DFT results

r2SCAN predicts that SrCaAu2 in Fm-3m, cubic has a density ρ of 8.456 g/cm^3, a mean distance to the closest neighbouring atom of 3.216 Å, a unit-cell parameter a of 7.427 Å and an average Au-site bond length (8 nearest neighbors) of 3.216 Å.